Simulation summary

With transition-state theory with Eckart tunneling on CCSD(T)//ωB97X-D3(BJ), we obtain for the gas-phase protolysis MoO2Cl2 + H2O2 → MoO2(OOH)Cl + HCl (remark: the same calculation in ωB97M-V missed its lab check on rates; its basis overbinds saddles with such heavy atoms, so the barrier is probably too low) a log10 of the bimolecular rate constant in cm³/(molecule·s) at 100 °C (high-pressure limit) of -20.5, a log10 of the bimolecular rate constant in cm³/(molecule·s) at 200 °C (high-pressure limit) of -19.2, a log10 of the bimolecular rate constant in cm³/(molecule·s) at 300 °C (high-pressure limit) of -18.4 and a log10 of the bimolecular rate constant in cm³/(molecule·s) at 400 °C (high-pressure limit) of -17.8.

With transition-state theory with Eckart tunneling on PW6B95-D3(BJ)//ωB97X-D3(BJ), we obtain for the gas-phase reaction H2O + SiH(OSiH3)3 → H2 + Si(OH)(OSiH3)3 (second reactant: a molecular model of a hydride; surface modeled: silica) (remark: not checked against measurements) a log10 of the bimolecular rate constant in cm³/(molecule·s) at 100 °C (high-pressure limit) of -32.9, a log10 of the bimolecular rate constant in cm³/(molecule·s) at 200 °C (high-pressure limit) of -28.9, a log10 of the bimolecular rate constant in cm³/(molecule·s) at 300 °C (high-pressure limit) of -26.2 and a log10 of the bimolecular rate constant in cm³/(molecule·s) at 400 °C (high-pressure limit) of -24.3.